Computed values

- a parallel bilayer of MoSe2 on WSe2 in AbA CaC stacking, sites lettered from the bottom, anions in capitals, strained to a common lattice, doped by two symmetric gates, carriers at 300 K, atoms held fixed: rev-vdW-DF2 with spin-orbit coupling (remark: not checked against measurements) layer-resolved hole fraction (layer 1 from the bottom, nh = 3×10¹³ cm⁻²) 0.83, layer-resolved hole fraction (layer 2 from the bottom, nh = 3×10¹³ cm⁻²) 0.17, layer-resolved hole fraction (layer 1 from the bottom, nh = 1×10¹³ cm⁻²) 0.97, layer-resolved hole fraction (layer 2 from the bottom, nh = 1×10¹³ cm⁻²) 0.03, layer-resolved hole fraction (layer 1 from the bottom, nh = 0.3×10¹³ cm⁻²) 0.98, layer-resolved hole fraction (layer 2 from the bottom, nh = 0.3×10¹³ cm⁻²) 0.02